Calculated properties

1. BaPt₃Au₂ (P6/mmm, #191): r²SCAN shear modulus G 54 GPa, tensile modulus 143 GPa
2. Hg₅Se₄S (R3m, #160): r²SCAN shear modulus G 14 GPa, tensile modulus 37 GPa
3. Mg₁₄AgAl (P4/mmm, #123): r²SCAN shear modulus G 16 GPa, tensile modulus 42 GPa
4. orthorhombic perovskite CaVO₃: PBEsol shear modulus G 106 GPa, tensile modulus 271 GPa
5. BaNi₃Si₂ (C2/m, #12): r²SCAN shear modulus G 30 GPa, tensile modulus 79 GPa
6. Cu₃TaTe₄ (P-43m, #215): r2SCAN+rVV10 shear modulus G 25 GPa, tensile modulus 61 GPa
7. Hf15TaC8N8 (P1): LDA shear modulus G 204 GPa, tensile modulus 495 GPa
8. RbPrCdTe₃ (Cmcm, #63): r2SCAN+rVV10 shear modulus G 11 GPa, tensile modulus 27 GPa
9. AlZr₄N₃ (P6₃/mmc, #194): r²SCAN shear modulus G 123 GPa, tensile modulus 304 GPa
10. GeO (P212121): r2SCAN+rVV10 shear modulus G 22 GPa, tensile modulus 55 GPa
11. CaPdPb (P-62m, #189): r²SCAN shear modulus G 26 GPa, tensile modulus 69 GPa
12. Ba₂GeO₄ (I4/mmm, #139): r2SCAN+U shear modulus G 52 GPa, tensile modulus 134 GPa
13. InSnTe₂ (R-3m, #166): r2SCAN+rVV10 shear modulus G 17 GPa, tensile modulus 45 GPa
14. Ba₃(BO₃)As (P6₃/mmc, #194): r2SCAN+rVV10 shear modulus G 31 GPa, tensile modulus 77 GPa
15. Hf₄PdAu (P4/mmm, #123): r²SCAN shear modulus G 57 GPa, tensile modulus 150 GPa
16. FeRu (Pm-3m, #221): r²SCAN shear modulus G 115 GPa, tensile modulus 296 GPa